Within r2SCAN+rVV10, a V_O–Cl pair near the amorphous Al2O3/1L MoS2 heterointerface (1.5 Å from interface 1 on the amorphous Al2O3 side) (remark: one site in one model; includes a wider rearrangement of the stack; a lower structure may be missing; not checked against measurements) is found to have a ΔE_pass vs. Cl2 molecules, Fermi level at the monolayer MoS2 midgap (exothermic < 0) of -1.96 eV and a passivation reaction energy (negative if exothermic) from HCl, releasing 1/2 H2 (Fermi level at mid-gap of monolayer MoS2) of -1.00 eV.

Within HSE, an interfacial In dangling bond backed by two P and one O, with Cl added, in Al2O3 on In-terminated InP(001) (depth 0.3 Å in InP from interface 2, between its lower cation-terminated (001) face and Al2O3) (remark: one site in one model; the defect moves or rebonds away from this site; the site was built around H, so may be tight; a lower structure may be missing; the passivant also bonds to other atoms; not checked against measurements) is found to have a defect passivation energy with a reservoir of Cl2 molecules and a mid-gap Fermi level in InP (negative for an exothermic reaction) of -1.38 eV and a passivation ΔE (exothermic negative) for reaction with HCl giving off 1/2 H2, Fermi level at gap center of InP of -0.40 eV.

Within HSE, a near-interfacial N-DB (backed by 2 Si, Cl added) in the Si4O5N2/Si(001) stack (4.5 Å from interface 2 on the amorphous Si4O5N2 side) (remark: one site in one model; the site was built around H, so may be tight; a lower structure may be missing; not checked against measurements) is found to have a defect passivation energy with chemical potentials set by Cl2 molecules (Fermi energy at Si midgap, negative if exothermic) of -0.21 eV and a reaction energy ΔE of defect + HCl → passivated defect + 1/2 H2 (Fermi level at Si midgap, negative when exothermic) of 0.76 eV.

an O vacancy with added Cl near the interface of amorphous La2O3 on amorphous SiO2 (0.5 Å into the amorphous La2O3 from interface 1) was studied in HSE (remark: one site in one model; not checked against measurements), where its reaction energy for defect passivation using Cl2 molecules as source or sink of atoms, Fermi level at the middle of the amorphous La2O3 band gap (exothermic negative) equals -2.39 eV and its passivation reaction energy with HCl as source and 1/2 H2 as by-product, EF at mid-gap of amorphous La2O3 (negative if exothermic) equals -1.41 eV.